Measurements on Si (Fd-3m) find a shear modulus of 68.1 GPa (treated as isotropic solid), a Young's modulus of 169 GPa (diamond, 298 K, in the (111) plane), a C11 of 165.78 GPa (single crystal, 298 K), a C12 of 65 GPa (cubic, single crystal) and a C44 of 79.59 GPa (diamond cubic, single crystal). At the PBEsol level, c-Si shows a G_Hill of 61.59 GPa, a modulus of elasticity (Hill average) of 151.6 GPa, a stiffness matrix element C11 of 156.4 GPa, a stiffness matrix element C12 of 62.39 GPa and a stiffness matrix element C44 of 73.80 GPa.

According to PBE, Ti₂NbTa₂Si₅ (R3m) has a crystallographic density Dx of 6.817 g/cm3, an avg. NN distance rNN of 2.556 Å, a cell length a of 3.622 Å, a lattice parameter c of 44.45 Å and a mean distance d_avg of the 6 nearest atoms from the Nb site of 2.574 Å.

According to PBEsol, SrGa2 (P6/mmm) has a bulk elastic modulus of 47 GPa.

According to r2SCAN, YScAlN₃ (P3m1) has a volume per atom of 11.4 A^3/atom.